- Cu$_{9}$AuPt$_{2}$ [No. 123], Cu$_\text{Au}^{0}$ defect, periodic cell with 48 atoms: HSE06 density of electronic states g(E) within roughly 0.4 eV on either side of the Fermi level 0.201 states/eV per atom
- Ga$_{4}$HgSb$_{4}$Se [No. 8], Sn$_\text{Sb}$ defect (site 4 of 4), 1/12 substitution: LDA (remark: doubtful: it includes the strain energy of another functional's geometry) substitution energy 0.58 eV
- BaAl2S4 [P4/nbm], (100) surface, 11.5 Å film: r²SCAN electron affinity (EA) 2.50 eV
- BaCa7Pb16 [Pm]: r²SCAN mean bond length at the Ba site for 9-fold coordination 3.575 angstrom, mean bond length at the Ca site for 9-fold coordination 3.464 angstrom